Calculated properties

crystal; system; functional; remark; result
monoclinic HfO2(010) between W(110) electrodes; model's only Hf atom bonded to five O in the monoclinic HfO2(010) in a stack; PBEsol on r2SCAN geometries; "atoms' shifts narrowly missed their lab check; one small model of the interface; the shift's zero is unsure by a few tenths of an eV; the frozen core made Hf's shifts 21% too large in test molecules"; initial-state Hf 4f binding-energy shift (relative to the mean line 3 to 5.5 Å from the metal in the monoclinic HfO2(010)) -0.05 eV
HfO2 on the Ga-terminated (001) face of GaAs; model's only Hf atom bonded to five O in the amorphous HfO2 in a stack; PBEsol on HSE06 geometries; "atoms' shifts narrowly missed their lab check; one small model of the interface; the frozen core made Hf's shifts 21% too large in test molecules"; initial-state XPS shift of the Hf 4f line relative to its mean position within the amorphous HfO2 -0.14 eV